Simulation summary

| Formula | Symmetry | Case | Functional | D(E) averaged from about 0.2 eV below to about 0.2 eV above E_F [states/eV per atom] | Energy relative to the unstrained structure [meV/atom] | Average in-plane stress (σ_xx + σ_yy)/2 (tensile > 0) [GPa] |
|---|---|---|---|---|---|---|
| ZrNbMo2N4 | P2/m | +1.5% biaxial strain in the (001) plane, other dimensions held | DFT-r2SCAN | 0.330 | 10.24 | 9.718 |